First-principles data

## rhombohedral Nb2WTiC4(11-20) slab [No. 160], 7.7 Å film
PBEsol results
surface energy per unit area: 3.37 J m⁻²